Computed values

According to r2SCAN-D4//ωB97X-D3(BJ), the NH2⁻ + TiF fragmentation channel in DEA to gaseous TiF(NH2) (remark: not checked against measurements) has a 0 K thermochemical threshold energy of 3.41 eV.
At the PBE0-D3(BJ)//ωB97X-D3(BJ) level, the gas-phase dissociative electron attachment e⁻ + CClI2 → CClI + I⁻ (remark: not checked against measurements) shows a 0 K thermochemical threshold energy of -0.97 eV.